{"formula": "CaCdSn", "sg": "P-62m", "xc": "r2SCAN", "−Re(ε)/Im(ε) at a wavelength of 633 nm": 0.03, "reflectance R at λ = 633 nm [%]": 63, "light transmittance τv of a layer of thickness 10 nm under daylight illumination [%]": 15}
{"formula": "HfNbB3", "sg": "Cmcm", "xc": "r2SCAN+rVV10", "magnetization M [μB/atom]": 0.00}
{"formula": "BaLaBiSeS3", "sg": "Pnma", "xc": "r2SCAN", "E_f [eV atom⁻¹]": -1.80}
{"formula": "LiZnBO3", "sg": "C2/c", "xc": "r2SCAN", "E_f [eV atom⁻¹]": -2.26}
{"formula": "Pr2Rh3Ir3B4", "sg": "P6/mmm", "xc": "r2SCAN+rVV10", "E_f [eV atom⁻¹]": -0.70}
{"formula": "NiBe4Ge", "sg": "F-43m", "xc": "phonons alone in r2SCAN, at 300 K", "r2SCAN electron mean free path at 300 K [nm]": 3.9}
{"formula": "Sr2TaReO6", "sg": "Fm-3m", "xc": "r2SCAN", "minimum ħω_p over polarizations [eV]": 3.42, "α_sol (flat surface) [%]": 63, "−Re(ε)/Im(ε) at a wavelength of 633 nm": 0.00, "reflectance R at λ = 633 nm [%]": 11}
{"formula": "Li7Zn5Ge3", "sg": "P-43m", "xc": "r2SCAN", "mass per unit volume [g/cm^3]": 4.44, "cohesive energy Ec [eV atom⁻¹]": 2.32, "electronic density of states at the Fermi level N(EF) [per eV per atom]": 0.159}
{"formula": "Bi2O2ICl", "sg": "P4mm", "xc": "r2SCAN+rVV10", "magnetization M [μB/atom]": 0.00}
{"formula": "TmAuS2", "sg": "R-3m", "case": "temperature: 300", "xc": "Boltzmann equation in PET-OMat, on a structure that the potential relaxed and DFT didn't", "MLIP-BTE ⟨κ_lat⟩ at 300 K [W m⁻¹ K⁻¹]": 5.09, "lattice thermal conductivity along the most conductive direction at 300 K from the Boltzmann transport equation with a machine-learned potential [W m⁻¹ K⁻¹]": 6.70, "lowest directional lattice thermal conductivity at 300 K from the Boltzmann transport equation with a machine-learning interatomic potential [W m⁻¹ K⁻¹]": 4.28, "ratio of largest to smallest principal lattice thermal conductivity at 300 K from the phonon Boltzmann equation with a machine-learnt potential": 1.57, "average lattice thermal conductivity without isotope scattering at 300 K from the Boltzmann transport equation with a machine-learned interatomic potential [W m⁻¹ K⁻¹]": 5.10, "mean relative phonon linewidth at 300 K (BTE, machine-learning potential) [%]": 1.8}
{"formula": "SrHfN2", "sg": "P63/mmc", "xc": "r2SCAN+rVV10", "effective hole mass mh* along the direction of largest mass [m_e]": 2.40, "VB1–VB2 splitting at the VBM [eV]": 0.08, "minimum energy separation to the next conduction band for states near the CBM [eV]": 1.57, "smallest energy separation to the next band among states near the valence band maximum [eV]": 0.00, "limited electron density-of-states effective mass [m_e]": 0.78}
{"formula": "Pt4Ag4Hg", "sg": "I4/mmm", "xc": "isotropic Eliashberg theory in PBEsol", "Tc (isotropic Migdal–Eliashberg) [K]": 0.0}
{"formula": "CuPt-ordered InSb0.5As0.5", "sg": "R3m", "xc": "PBEsol, fully quasi-harmonic", "full-QHA αV/3 at 300 K (PBEsol) [10⁻⁶/K]": 5.6}
{"formula": "BiSbO3", "sg": "Cc", "xc": "G0W0 from r2SCAN (with r2SCAN's spin-orbit coupling added)", "calculated smallest direct gap from G0W0 with spin-orbit coupling [eV]": 3.69, "calculated direct QP gap minus fundamental QP gap (G_0W_0, SOC included) [eV]": 0.04}
{"formula": "AsTeI", "sg": "R3m", "xc": "r2SCAN+rVV10", "magnetization M [μB/atom]": 0.00}
{"formula": "ordered Cs0.2Li0.8Cl", "sg": "Pmc21", "xc": "r2SCAN", "mean atomic volume [Å³/atom]": 23.4}
{"formula": "Li2Ge2S5", "sg": "Cmc21", "case": "temperature: 300", "xc": "Boltzmann equation in PET-MAD, on a structure that the potential relaxed and DFT didn't", "coherence fraction κC/κL at 300 K (MLIP, BTE) [%]": 4, "4ph share of the total scattering rate of heat-carrying phonons at 300 K (phonon BTE with an ML potential) [%]": 9, "Λ50 at 300 K (phonon BTE, MLIP) [nm]": 50.4}
{"formula": "CaNbO3(OH)", "sg": "P21", "xc": "PBEsol", "magnetization M [μB/atom]": 0.00}
{"formula": "YRu3Si2", "sg": "P6/mmm", "xc": "r2SCAN", "mass per unit volume [g/cm^3]": 7.77, "energy above the lowest-energy combination of other phases [meV/atom]": 112, "cohesive energy Ec [eV atom⁻¹]": 6.09, "electronic density of states at the Fermi level N(EF) [per eV per atom]": 0.59}
{"formula": "Ca4BiSbO", "sg": "I4mm", "xc": "r2SCAN", "mass per unit volume [g/cm^3]": 4.61, "energy above the lowest-energy combination of other phases [meV/atom]": -1, "cohesive energy Ec [eV atom⁻¹]": 4.08}
{"formula": "ordered Hf0.5Zr0.5OSe", "sg": "R3", "xc": "r2SCAN with independent particles and HSE06's gap, at 589 nm", "optical birefringence at λ = 589 nm (provided ħω is below the direct bandgap)": 0.000}
{"formula": "NaPbF3", "sg": "R3c", "xc": "PBEsol", "magnetization M [μB/atom]": 0.00}
{"formula": "LaPd2Pt2Cd4", "sg": "I4/mmm", "xc": "PBEsol", "E_f [eV atom⁻¹]": -0.55}
{"formula": "lead bromide iodide (PbIBr)", "sg": "P-6m2", "xc": "rev-vdW-DF2", "mean atomic volume [Å³/atom]": 34.5}